the reaction CH3CH2OH* → CH2CH2OH* + H* on Rh(111) precovered with 3.0 CH2CHCH2 per nm², 1.01 nm² cell / harmonic transition-state theory on RPBE//rev-vdW-DF2 (remark: any barrier to entering the layer is left out) / base-10 logarithm of the reaction probability per incident gas molecule at 300 °C, if not blocked by the layer: -19.1
bare Si0.5Ge0.5(100) in the p(2×2) buckled-dimer reconstruction, S atom (in F3S; bonded to 3 F, and to Ge of the surface) of reacted SF6 (split into F3S (on Ge), F (on Ge) and 2 × F (on Si)), coverage 0.82 per nm² / r²SCAN on r²SCAN+rVV10 geometries (remark: one random arrangement of the alloy; other products may be lower) / Bader atomic charge q(S) in the electronic ground state: 1.45 e
product complex of the gas-phase reaction Ru(EtCp)(dmpd) + Si(NH2)4 → Ru(dmpd)(NH2) + Si(NH2)3(cyclo[C(CH2CH3)CHCHCHCH]), singlet; second reactant: a molecular model of an amino group; surface modeled: silicon nitride; dmpd: 2,4-dimethylpentadienyl / ωB97X-D3(BJ) / entropy change from the isolated reactants at 298 K and 1 bar: -211.2 J/(mol K) / r(Ru-N) for the shorter additional inter-reactant bond: 2.19 Å / MBO(Ru–N) for the shorter additional inter-reactant bond: 0.39 / length of the longer additional bond between the reactants (Ru-N): 2.21 Å / Mayer BO (Ru-N, longer additional reactant–reactant bond): 0.36 / Σq_Hirshfeld (atoms of reactant 1): -0.13 e
LaF3 (0001), ligand transfer F* + Al(CH3)3 → CH3* + AlF(CH3)2, which hands CH3 to a top La atom (originally bonded to 9 F; already with 1 CH3 in place of as many F), 1.33 nm² cell / rev-vdW-DF2//r²SCAN+rVV10 (remark: r2SCAN+rVV10 missed its lab check on barriers; a higher saddle may lie on the way; a lower path may exist; the ligand ends on another atom) / overall activation barrier including product desorption (maximum energy increase from any state to a subsequent one): 2.01 eV
amorphous indium gallium zinc oxide with an atomic ratio of In:Ga:Zn = 1:1:2, Zn atom (bonded to 4 O; 2.46 Å from the defect) at interstitial H (charge -1; as a hydroxyl; nearest metals Zn at 2.4 Å, Zn at 2.5 Å, Zn at 2.6 Å, Zn at 2.7 Å and In at 2.8 Å) / LAK on r²SCAN geometries (remark: such values missed their lab check; a learned potential made the glass; it may ionize in a larger cell; metals trap two of the electrons, and in HSE06 such forms are almost never as stable as charge +1) / ⁶⁷Zn quadrupole coupling constant (C_Q): -25.6 MHz
wurtzite ZnO (space group P63mc), In on Zn's site next to N on O's site, charge +1, spin 1/2, about C1 symmetry, nucleus: Zn with 3 O at 1.93 to 1.96 Å and 1 N at 2.12 Å, 2.12 Å from the atom with the most spin / PBEsol on HSE06 geometries / ⁶⁷Zn electric quadrupole coupling e²qQ/h: 27.1 MHz / spin density integrated over the atom's Voronoi cell: 0.056 electrons
interstitial Si near the interface of HfO2/SiO2 on Si(001), 2.6 Å into the amorphous SiO2 from interface 1, the upper (001) face of Si against SiO2, bonded to 2 O at charge +2, bonded to 1 O + 2 Si at charge -2 / r2SCAN (remark: one site in one model; shallow levels aren't counted; includes a wider rearrangement of the stack; the defect moves or rebonds away from this site) / stable charge q for E_V ≤ E_F ≤ E_C of Si: 0.00 e
wurtzite AlN (space group P6_3mc, No. 186), substitutional Pd impurity at the Al site, charge -2, spin 1/2, about Cs symmetry, nucleus: Al with 4 N at 1.82 to 1.92 Å, 3.09 Å from the atom with the most spin / PBEsol on HSE06 geometries / ²⁷Al quadrupolar coupling constant: -6.51 MHz / spin density integrated over the atom's Voronoi cell: 0.005 electrons
single tungsten adatom at an A-type step, with its square microfacet, on Pd(111) / RPBE (remark: the same calculation in r2SCAN+rVV10 missed its lab check on barriers; the adatom is metastable, as it's lower once it enters or rearranges the surface; the slab's magnetism may be an artefact) / step-edge diffusion barrier (hopping along the step's foot): 0.928 eV
In-Zn-O in the amorphous phase (In:Zn at. ratio 2:1), O atom (bonded to 3 In; 2.83 Å from the defect) at interstitial H (charge -1; as H on metal; nearest metals Zn at 1.9 Å, In at 2.0 Å, Zn at 2.1 Å, Zn at 2.8 Å and In at 3.3 Å) / HSE06 on r²SCAN geometries (remark: such values missed their lab check; a learned potential made the glass; usually not the lowest form at this charge) / ¹⁷O QCC (C_Q): 3.84 MHz
α-GaN, complex formed by a substitutional Zn impurity at the Ga site and a substitutional Sc impurity at the Ga site, charge 0, spin 1/2, about Cs symmetry, nucleus: Ga with 4 N at 1.93 to 1.96 Å, 1.95 Å from the atom with the most spin / PBEsol on HSE06 geometries (remark: the isotropic part lacks core polarization) / A_iso(⁶⁹Ga): -46.5 MHz / anisotropic part (A∥ − a_iso)/2 of the ⁶⁹Ga hyperfine interaction: 1.65 MHz
single W atom adsorbed on Pt(111) at a biaxial strain of −1.5% / r²SCAN+rVV10 (remark: the program warned about an electronic state) / place-exchange energy with a surface atom: -2.369 eV